{"formula": "defect complex of W_Ga and H near the interface of amorphous Al2O3 on amorphous InGa3Zn2O8", "case": "6.3 Å into the amorphous InGa3Zn2O8 from interface 1", "xc": "HSE06", "remark": "one site in one model; the glass itself may hold the carrier; includes a wider rearrangement of the stack; an unsure charge correction; this method missed its lab check", "+4/+3 trap level above the valence band edge of amorphous InGa3Zn2O8 [eV]": 2.45}
{"formula": "W on Ga's site near the interface of amorphous HfO2 on amorphous InGa3Zn2O8", "case": "1.5 Å into the amorphous InGa3Zn2O8 from interface 1", "xc": "HISS", "remark": "one site in one model; the glass itself may hold the carrier; includes a wider rearrangement of the stack; the same calculation in HSE06 missed its lab check", "+3/+2 trap level above the valence band edge of amorphous InGa3Zn2O8 [eV]": 3.63}